Computed values

Crystal & Case & Method & Remark & HOMO energy relative to the polar Pca2_1 film, anion-aligned [eV] & E$_{CBM}$ − E$_{CBM}$(polar Pca21 film), aligned at the anions [eV] \\
\hline
antipolar o-ZrO$_2$ (Pbca) with 6.25% Lu cation substitution compensated by 1.56% vacancies on the O sublattice & clamped to the polar phase's (001) plane at -2% biaxial strain, in its own lowest orientation, one quasi-random Zr30Lu2O63 cell & HSE06 on r2SCAN+rVV10 geometries & not checked against measurements & -0.16 & -0.06 \\